Within transition-state theory on PBEsol with r2SCAN+rVV10's prefactor, Au/Al(100), single adatom at a close-packed step (remark: the same calculation in r2SCAN+rVV10 missed its lab check on barriers) is found to have a Γ_hop per path for step descent at 25 °C of 0.00086 s⁻¹, a Γ_hop per path for step descent at 100 °C of 1.1 s⁻¹, a Γ_hop per path for step descent at 250 °C of 4000 s⁻¹ and a Γ_hop per path for step descent at 400 °C of 380000 s⁻¹.
Within transition-state theory on RPBE with PBEsol's prefactor, a lone Ir adatom at a square-microfaceted A step on Pd(111) (remark: the same calculation in r2SCAN+rVV10 missed its lab check on barriers; the adatom is metastable, as it's lower once it enters or rearranges the surface; functionals disagree on its spin; the slab's magnetism may be an artefact) is found to have a Γ_hop per path for step descent at 25 °C of 7.5 s⁻¹, a Γ_hop per path for step descent at 100 °C of 1500 s⁻¹, a Γ_hop per path for step descent at 250 °C of 620000 s⁻¹ and a Γ_hop per path for step descent at 400 °C of 1.7e+07 s⁻¹.